Computed values

Compound  Space group  Theory  Result
Yb4Ru7Sb6  Im-3m  DFT (r2SCAN)  ω_p 1.75 eV; rms Fermi velocity ⟨v_F²⟩^(1/2) 1.72 ×10⁵ m/s; resistivity–mean free path product (ρλ) 32.9 ×10⁻¹⁶ Ω m²; spin polarization of the current 39 %
Au3 In1 Sr2  Fmmm, orthorhombic  DFT (r2SCAN)  ω_p 4.34 eV; rms Fermi velocity ⟨v_F²⟩^(1/2) 5.44 ×10⁵ m/s; resistivity–mean free path product (ρλ) 17.0 ×10⁻¹⁶ Ω m²; smallest intraband plasma frequency 3.81 eV; maximum plasma energy ħω_p 4.76 eV; resistivity–mean free path product along the best axis 14.2 ×10⁻¹⁶ Ω m²
Fe1 Se2 Y6  P-62m, hexagonal  DFT (r2SCAN)  ω_p 1.59 eV; rms Fermi velocity ⟨v_F²⟩^(1/2) 1.97 ×10⁵ m/s; resistivity–mean free path product (ρλ) 46.1 ×10⁻¹⁶ Ω m²; smallest intraband plasma frequency 1.13 eV; maximum plasma energy ħω_p 2.24 eV; resistivity–mean free path product along the best axis 25.1 ×10⁻¹⁶ Ω m²
Al1 Ni2 Y1  Pmma, orthorhombic  DFT (r2SCAN)  ω_p 4.03 eV; rms Fermi velocity ⟨v_F²⟩^(1/2) 4.46 ×10⁵ m/s; resistivity–mean free path product (ρλ) 14.3 ×10⁻¹⁶ Ω m²; smallest intraband plasma frequency 3.60 eV; maximum plasma energy ħω_p 4.65 eV; resistivity–mean free path product along the best axis 10.7 ×10⁻¹⁶ Ω m²
Cr1 Ga2 Rh4 Y1  P4/mmm, tetragonal  DFT (r2SCAN)  ω_p 1.00 eV; rms Fermi velocity ⟨v_F²⟩^(1/2) 1.57 ×10⁵ m/s; resistivity–mean free path product (ρλ) 88.1 ×10⁻¹⁶ Ω m²; smallest intraband plasma frequency 0.82 eV; maximum plasma energy ħω_p 1.08 eV; resistivity–mean free path product along the best axis 76.4 ×10⁻¹⁶ Ω m²
La3Cu4Si4  Immm  DFT (r2SCAN)  ω_p 2.63 eV; rms Fermi velocity ⟨v_F²⟩^(1/2) 4.21 ×10⁵ m/s; resistivity–mean free path product (ρλ) 32.0 ×10⁻¹⁶ Ω m²; smallest intraband plasma frequency 2.12 eV; maximum plasma energy ħω_p 3.35 eV; resistivity–mean free path product along the best axis 20.8 ×10⁻¹⁶ Ω m²
Ge2 Te3  R-3m, rhombohedral  r²SCAN+rVV10  ω_p 4.35 eV; rms Fermi velocity ⟨v_F²⟩^(1/2) 6.23 ×10⁵ m/s; resistivity–mean free path product (ρλ) 17.7 ×10⁻¹⁶ Ω m²; smallest intraband plasma frequency 3.49 eV; maximum plasma energy ħω_p 4.73 eV; resistivity–mean free path product along the best axis 16.0 ×10⁻¹⁶ Ω m²
Ag1 Pd2 Sn1  Fm-3m, cubic  DFT (r2SCAN)  ω_p 7.63 eV; rms Fermi velocity ⟨v_F²⟩^(1/2) 10.2 ×10⁵ m/s; resistivity–mean free path product (ρλ) 8.59 ×10⁻¹⁶ Ω m²
Mg4IrCu2  R-3m  DFT (r2SCAN)  ω_p 5.45 eV; rms Fermi velocity ⟨v_F²⟩^(1/2) 6.88 ×10⁵ m/s; resistivity–mean free path product (ρλ) 11.8 ×10⁻¹⁶ Ω m²; smallest intraband plasma frequency 4.74 eV; maximum plasma energy ħω_p 5.77 eV; resistivity–mean free path product along the best axis 10.8 ×10⁻¹⁶ Ω m²
skutterudite ThPt4Ge12  -  DFT (r2SCAN)  ω_p 3.42 eV; rms Fermi velocity ⟨v_F²⟩^(1/2) 4.49 ×10⁵ m/s; resistivity–mean free path product (ρλ) 21.8 ×10⁻¹⁶ Ω m²
LaSc4Se6  Cmcm  DFT (r2SCAN)  ω_p 2.72 eV; rms Fermi velocity ⟨v_F²⟩^(1/2) 3.95 ×10⁵ m/s; resistivity–mean free path product (ρλ) 27.7 ×10⁻¹⁶ Ω m²; smallest intraband plasma frequency 0.88 eV; maximum plasma energy ħω_p 3.30 eV; resistivity–mean free path product along the best axis 19.2 ×10⁻¹⁶ Ω m²
Co3 Mg2 P1  P6_3/mmc, hexagonal  DFT (r2SCAN)  ω_p 2.51 eV; rms Fermi velocity ⟨v_F²⟩^(1/2) 2.81 ×10⁵ m/s; resistivity–mean free path product (ρλ) 23.4 ×10⁻¹⁶ Ω m²; smallest intraband plasma frequency 2.35 eV; maximum plasma energy ħω_p 2.80 eV; resistivity–mean free path product along the best axis 18.6 ×10⁻¹⁶ Ω m²